Computed values

[PET-OMat-S (machine-learned potential)] AgMoZn2 (P4/mmm): elastic constant C11 = 239.9 GPa, elastic constant C12 = 64.03 GPa, elastic constant C13 = 86.64 GPa, elastic constant C33 = 152.0 GPa, elastic constant C44 = 59.04 GPa